r2SCAN+rVV10 gives monoclinic (P21/c) Hf0.5Zr0.5O2 with Ca on 3.12% of the cation sites and compensating vacancies on 1.56% of the O sites (clamped to the polar phase's (001) plane at -2% biaxial strain, in its own lowest orientation, one quasi-random Zr16Hf15CaO63 cell) an effective coordination number of Ca of 5.8, a mean bond length of Ca of 2.251 Å, an effective coordination number of Hf of 6.6, a mean bond length of Hf of 2.106 Å, an effective coordination number of Zr of 6.5 and a mean bond length of Zr of 2.119 Å.
r2SCAN+rVV10 predicts that ZrO₂:Ca (Pca2₁, 3.12% cation-site substitution, 1.56% of O sites vacant for charge balance) (epitaxially strained to the (111) plane of the polar phase at -2% biaxial strain, in its own lowest-energy orientation, single Zr₃₁CaO₆₃ SQS) has an effective coordination number of Ca of 6.0, a mean bond length of Ca of 2.286 Å, an effective coordination number of Zr of 6.7, a mean bond length of Zr of 2.130 Å, an effective coordination number of O of 3.4 and a mean bond length of O of 2.131 Å.
r2SCAN+rVV10 predicts that HfO₂:Ca (Pca2₁, 3.12% cation-site substitution, 1.56% of O sites vacant for charge balance) ((001) film, +1% epitaxial strain, one Hf₃₁CaO₆₃ SQS supercell) has an effective coordination number of Ca of 5.9, a mean bond length of Ca of 2.304 Å, an effective coordination number of Hf of 6.6, a mean bond length of Hf of 2.135 Å, an effective coordination number of O of 3.4 and a mean bond length of O of 2.137 Å.
r2SCAN+rVV10 gives t-HfO₂:Ca (P42/nmc) with 9.38% Ca on the cation sublattice and 4.69% charge-compensating V_O on the O sublattice (unstressed, disorder represented by a single Hf₂₉Ca₃O₆₁ quasirandom cell) (remark: the tetragonal cell is distorted, and is tetragonal only on average; nearer to cubic than to tetragonal) an effective coordination number of Ca of 6.6, a mean bond length of Ca of 2.363 Å, an effective coordination number of Hf of 6.7, a mean bond length of Hf of 2.133 Å, an effective coordination number of O of 3.5 and a mean bond length of O of 2.142 Å.